Calculated properties

With PBE0@PBE, we obtain for 3C-carborundum in F-43m (under an applied pressure of 2.5 GPa) a calculated bandgap energy of 2.9 eV. Experimentally, SiC (3C, F-43m) at ambient pressure has a band gap of 2.39 eV (298 K). With DFT-HSE06, we obtain for hexagonal delafossite ScCuO2 (+1.6% biaxial strain parallel to (0001)) (remark: doubtful: the step to a band edge, which was taken from another method's bands, may not hold here) a calculated bandgap energy of 3.8 eV. When unstrained ScCuO2 (phase not stated) is measured, the optical gap is 3.3 eV. With DFT-HSE06, we obtain for Zn2SSe in P3m1 (+1.6% biaxial strain in the (0001) plane) a calculated bandgap energy of 2.6 eV. Calculations on KLiPbN2 in P-4m2 with DFT-PBE (remark: doubtful: the gap is so narrow that the bands may be crossed or inverted) yield a calculated bandgap energy of 0.1 eV.